Computed values

InBi in F-43m, no. 216 by WC → computed bandgap energy 0.00 eV
LiHNb2O6 in R3, no. 146 by GW (G₀W₀@PBE) → computed bandgap energy 4.24 eV
ZrSi7C8 in Pm by HSE06@PBE → computed bandgap energy 2.55 eV
SrTiO3 in Amm2, no. 38, uniaxially strained by -1.5% along [001] by B3LYP → computed bandgap energy 3.78 eV [experiment: unstrained SrTiO3 (Pm-3m): band gap = 3.2 eV (298 K)]
PbTiO3 in Amm2, no. 38 by PBE0 → computed bandgap energy 3.78 eV
ZrHfSiO6 in P2, no. 3, uniaxially strained by +4.5% along [010] by r2SCAN0 → computed bandgap energy 7.12 eV
MgCd3Zn4O8 in Cm, no. 8 by HSE06 → computed bandgap energy 2.04 eV
Cd5HgSTe5 in Cm, no. 8 by PBE → computed bandgap energy 0.40 eV
β-PbO2 in P42/mnm by r²SCAN → computed bandgap energy 0.00 eV [experiment: optical gap = 1.7 eV (β)]
wurtzite HgTe in P63mc, at 0.5 GPa by MS2 → computed bandgap energy 0.00 eV [experiment: HgTe (phase not stated) at ambient pressure: band gap = 0.0 eV (zero-gap material)]
PtZnSi in F-43m, on the lattice of PtCdSi by rVV10 → computed bandgap energy 0.00 eV
WSiO4 in F-43m, no. 216 by HSE06 → computed bandgap energy 0.00 eV
ZrTe2 in P63/mmc, no. 194 by HSE06 → computed bandgap energy 0.00 eV
KScMg2F8 in Cm by WC → computed bandgap energy 5.17 eV
BiSbTe3, nanosheet, both in-plane lattice constants changed by +1% by HSE06@PBE → computed bandgap energy 1.09 eV
SnSiGe2 in I-42d, -3% biaxial strain in the (001) plane by HSE06@PBE → computed bandgap energy 0.77 eV